Formula	Space group	Theory	Result
Y6GaS5	C2/m	DFT-r2SCAN	imaginary part of the dielectric constant due to interband transitions at 0.5 eV 26; imaginary part of the dielectric constant due to interband transitions at 0.75 eV 10; imaginary part of the dielectric constant due to interband transitions at 1 eV 5.5; imaginary part of the dielectric constant due to interband transitions at 1.25 eV 6.4; imaginary part of the dielectric constant due to interband transitions at 1.5 eV 9.4; imaginary part of the dielectric constant due to interband transitions at 2 eV 7.6
Cd3AsBrCl2	#6	r2SCAN+rVV10	shortest Cd–Cl bond length 2.48 Å; shortest Cd–As bond length 2.53 Å; shortest Cd–Br bond length 2.70 Å
MnAgAuAl	#216	DFT-r2SCAN	atomic volume 16.1 Å³/atom
Sc3Pt4In4	#71	DFT-r2SCAN	computed fundamental gap including spin–orbit effects 0.00 eV